Calculated properties

O vacancy in low-density a-InGaZnO₄ (density 5.53 g/cm³), realization no. 1 of the 168-atom cell
functional: HISS
remark: a learned potential made the glass; not checked against measurements
macroscopic migration barrier, highest saddle on the easiest long-range path minus deepest-site energy, q = +2: 1.67 eV

interstitial H in amorphous Ga-Zn oxide (Ga:Zn = 5:1), 174-atom sample no. 6
functional: hybrid DFT (HSE06)
remark: a learned potential made the glass; the activation energy is too high, to judge by measurements
macroscopic migration barrier, highest saddle on the easiest long-range path minus deepest-site energy, q = +1: 1.94 eV

an O vacancy in amorphous In-Ga-Zn oxide (In:Ga:Zn = 2:1:1), 171-atom sample no. 8
functional: HISS
remark: a learned potential made the glass; not checked against measurements
macroscopic migration barrier, highest saddle on the easiest long-range path minus deepest-site energy, q = +2: 1.66 eV

V_O defect in amorphous In-Zn oxide, In/Zn = 2/1, realization no. 2 of the 168-atom cell
functional: hybrid DFT (HSE06)
remark: a learned potential made the glass; not checked against measurements
macroscopic migration barrier, highest saddle on the easiest long-range path minus deepest-site energy, q = +2: 1.11 eV

V_O in a-In₂O₃, realization no. 6 of the 180-atom cell
functional: DD-PBE0
remark: a learned potential made the glass; not checked against measurements; the highest saddle's energy is only estimated; corrected for the glass's own relaxation
macroscopic migration barrier, highest saddle on the easiest long-range path minus deepest-site energy, q = +2: 1.13 eV

interstitial H in amorphous In-Ga-Zn oxide (In:Ga:Zn = 3:2:1), 174-atom sample no. 3
functional: HISS
remark: a learned potential made the glass; the activation energy is too high, to judge by measurements
macroscopic migration barrier, highest saddle on the easiest long-range path minus deepest-site energy, q = +1: 1.56 eV

V_O in a-In-Ga-Zn-O (In:Ga:Zn = 1:1:2), averaged over samples
functional: DD-PBE0
remark: a learned potential made the glass; not checked against measurements
macroscopic migration barrier, highest saddle on the easiest long-range path minus deepest-site energy, q = +2: 1.36 eV

interstitial H in amorphous In-Ga-Zn oxide (In:Ga:Zn = 2:3:1), 174-atom sample no. 6
functional: HSE06 (relaxed in HSE06)
remark: a learned potential made the glass; the activation energy is too high, to judge by measurements
macroscopic migration barrier, highest saddle on the easiest long-range path minus deepest-site energy, q = +1: 1.56 eV